{"compound": "Y2ZrAl6 intermetallic", "space_group": "P6/mmm", "system": "on the lattice of Sc2ZrAl6", "method": "PBEsol+SOC", "calculated energy band gap [eV]": 0.00}
{"compound": "barium copper tin germanide BaCuSnGe2", "space_group": "I4mm", "method": "LDA", "calculated energy band gap [eV]": 0.00}